Formula & Symmetry & Case & Theory & Remark & Result \\
\hline
zinc-blende AlSb & - & Zn at an interstitial site (Zn$_\text{i}$), neutral & r2SCAN & - & Zn self-force constant (same in all directions) 3.3 eV/Å² \\
ZnInGaO$_4$ & No. 160 & ordered model & HSE06 & - & on-site IFC of Zn (stiffest axis) 10.9 eV/Å² \\
corundum-type Ga$_2$O$_3$ & - & Zn replacing Ga (Zn$_\text{Ga}$), charge +1, 2 unpaired electrons & r2SCAN & sensitive to a small gap between the defect's levels & on-site force constant of Zn along the softest direction 11.4 eV/Å²; middle eigenvalue of the on-site force-constant matrix of Zn 14.6 eV/Å²; on-site IFC of Zn (stiffest axis) 14.6 eV/Å² \\